DFT results

gas-phase reaction SiHEt3 → SiEt3 + H by a collision-limit estimate on ωB97M-V//PBE0-D3(BJ) (remark: not checked against measurements) -> log₁₀ of the upper-bound high-pressure-limit rate coefficient in s⁻¹ at 200 °C -27.2, log₁₀ of the upper-bound high-pressure-limit rate coefficient in s⁻¹ at 300 °C -19.5, log₁₀ of the upper-bound high-pressure-limit rate coefficient in s⁻¹ at 400 °C -14.1
the reaction IrH(CO)3* + H* → Ir(CO)3* + H2* on Al/Ir-terminated IrAl(110) by RPBE//rev-vdW-DF2 (remark: this method puts whole depositions too far uphill) -> reaction energy for separately adsorbed reactants and products 0.52 eV
NEt3 adsorbed on amorphous Si2N2O with 1.7 NH2, 3.4 OH and 3.4 NH per nm², coverage 0.85 per nm², intact by r2SCAN+rVV10 (remark: one small patch, and a learned potential made the glass; the surface is metastable, as it has a lower form) -> deformation energy of the substrate 0.24 eV, deformation energy of the adsorbate 0.04 eV, interaction energy of the deformed adsorbate and surface -1.14 eV, E_ads,nl (nonlocal dispersion part of the adsorption energy) -0.44 eV
SiCO glass without hydrogen (carbon content 9 at.%, represented by Si42C10O64), one NH3 molecule, at one cell's lowest site, centred 2.31 Å from the nearest atom of the undisturbed glass, closest contact N to Si 2.00 Å, at rest by r2SCAN+rVV10 (remark: the glass is a bond-switching model; for the intact gas, which may also react with the glass) -> net charge of the molecule from Bader analysis 0.08 e, largest bond distance within the molecule 1.025 Å, greatest distance moved by any atom of the glass 0.36 Å, energy cost of deforming the glass 1.15 eV
cubic BN, Mg interstitial (Mg_i), in the lowest form on its migration path by r2SCAN meta-GGA (remark: not checked against measurements) -> relaxation volume ΔV_rel of the +2 charge state, Fermi energy at the valence band edge 14.1 Å^3, relaxation volume (charge state +2, electron reservoir at the CBM) 15.1 Å^3
methylated a-SiO2 (SiOCH model) with 2.8 Si-CH3 and 1.4 OH per nm², full inhibitor layer of CF3COOH (bound by CF3COOH + OH* → C2O2F3* + H2O), 1.45 nm² cell, 0.7 molecules per nm² by r2SCAN+rVV10 (remark: another form might fill its gaps; one patch of a glass that a learned potential made; the slab may have a lower form; this layer may not form) -> highest occupied Kohn-Sham eigenvalue of the slab, measured from the vacuum level -7.91 eV, LUMO energy of the slab relative to the vacuum level -2.34 eV
MoCl3 on Mo/N-terminated β-Mo2N(001) by r2SCAN+rVV10//rev-vdW-DF2 (remark: the same calculation in rev-vdW-DF2 missed its lab check on binding energies; some starts fell apart, so it may be short-lived) -> free energy of adsorption with harmonic vibrational contributions at 200 °C and 10 Pa -3.86 eV, free energy of adsorption with harmonic vibrational contributions at 300 °C and 10 Pa -3.57 eV, free energy of adsorption with harmonic vibrational contributions at 400 °C and 10 Pa -3.28 eV
gas-phase reaction Sb(tBu)Cl2 → SbCl2 + tBu by a collision-limit estimate on ωB97M-V//PBE0-D3(BJ) (remark: not checked against measurements) -> log₁₀ of the upper-bound high-pressure-limit rate coefficient in s⁻¹ at 200 °C -3.9, log₁₀ of the upper-bound high-pressure-limit rate coefficient in s⁻¹ at 300 °C 0.2, log₁₀ of the upper-bound high-pressure-limit rate coefficient in s⁻¹ at 400 °C 3.1
Ta-on-Li substitutional defect at the 180° ferroelectric domain wall parallel to (11-20) in R3c LiNbO3, the Y wall, charge +4, defect at (0.25, 0.25, 0.25) of the non-polar parent's rhombohedral cell, one defect per 82 Å² of wall by PBEsol on r2SCAN+rVV10 geometries (remark: not checked against measurements; uncorrected for its images' field, which can attract the wall) -> absolute energy difference between the two domains 0.001 eV
the gas-phase reaction Ti(SiH3)(OMe)3 → Ti(SiH3)(OMe)2 + OMe by ωB97M(2)//PBE0-D3(BJ) (remark: not checked against measurements) -> bond dissociation enthalpy, ΔH_298 433.4 kJ/mol
OH-terminated amorphous Al2O3 (7.2 OH nm⁻²), dicarbonyl(cyclopentadienyl)cobalt adsorbed, 1.11 nm² cell, gas at 10 Pa by transition-state theory on rev-vdW-DF2//r2SCAN+rVV10 (remark: not checked against measurements; includes a surface proton's move; one patch of a glass that a learned potential made; the slab has a lower form) -> common logarithm of the fraction of sites occupied by the intact molecule at equilibrium at 250 °C, disregarding reactions -7.6
an isolated pair of neutral Hg and Tl atoms, lowest electronic state found, relative to the separate atoms by scalar-relativistic CCSD(T) (remark: not checked against measurements; lacks spin-orbit coupling, which matters here) -> potential energy of interaction with the atoms 2 Å apart 5.988 eV, potential energy of interaction with the atoms 2.2 Å apart 2.389 eV, potential energy of interaction with the atoms 2.4 Å apart 0.842 eV, potential energy of interaction with the atoms 2.6 Å apart 0.192 eV, potential energy of interaction with the atoms 2.8 Å apart -0.066 eV
intralayer interstitial S_i in free-standing Janus 2H WSSe monolayer by HSE06 hybrid DFT (remark: the same atoms are lower as another defect; such sites, shapes and spins missed their lab check) -> total spin magnetisation (q = +2) 0.0 Bohr magnetons, total spin magnetisation (q = +1) 1 Bohr magnetons, total spin magnetisation (q = 0) 0.0 Bohr magnetons, total spin magnetisation (q = -1) 1 Bohr magnetons, total spin magnetisation (q = -2) 0.0 Bohr magnetons
loss of neutral SiCl3 on electron ionization of gas-phase Si(SiCl3) to leave Si⁺ and 2 free electrons by CCSD(T)//ωB97X-D3(BJ) (remark: not checked against measurements) -> 0 K thermochemical threshold energy 10.80 eV
gas-phase reaction Al(CH3CH(CH2)CH3)2(MeCp) → Al(CH3CH(CH2)CH3)2 + MeCp by optB88-vdW//PBE0-D3(BJ) (remark: not checked against measurements) -> ΔrH(298 K) 305.6 kJ/mol
reactant complex of the gas-phase ligand exchange Mo(N(CH3)2)4 + Al(CH3)2Cl → Mo(N(CH3)2)3Cl + Al(N(CH3)2)(CH3)2, singlet by ωB97X-V -> Al–N separation for the bond created by the reaction 1.96 Å, Mayer bond order of the new Al–N bond made by the reaction 0.54